At the r2SCAN+rVV10 level, a Hf atom (in Cl3Hf; bonded to 3 Cl, and to 3 F of the surface) of reacted HfCl4 (split into Cl3Hf (on F and Ga) and Cl (on Ga)) on fluorinated β-Ga2O3(010), with 2.9 terminal F and 8.7 bridging F per nm² (coverage 0.73 per nm²) (remark: the surface is metastable, as it has a lower form; other products may be lower) shows a length of the shortest hafnium–chlorine bond of 2.29 Å, a largest bond length d(Hf–Cl) of 2.47 Å, a closest Hf–F contact distance to the surface of 1.98 Å, a longest Hf–F(surf) bond length of 2.34 Å and a vertical offset Δz from the highest non-H atom of the pre-adsorption surface of 0.9 Å.
According to r2SCAN+rVV10, a Hf atom (bonded to 4 Cl, and to 2 N of the surface) of intact adsorbed HfCl4 on amorphous Si₂N₂O surface bearing 1.7 NH₂, 3.4 OH and 3.4 NH nm⁻² (coverage 0.85 per nm²) (remark: one small patch, and a learned potential made the glass; the surface is metastable, as it has a lower form) has a length of the shortest hafnium–chlorine bond of 2.34 Å, a largest bond length d(Hf–Cl) of 2.43 Å, a closest Hf–N contact distance to the surface of 2.38 Å, a longest Hf–N(surf) bond length of 2.46 Å and a vertical offset Δz from the highest non-H atom of the pre-adsorption surface of 1.3 Å.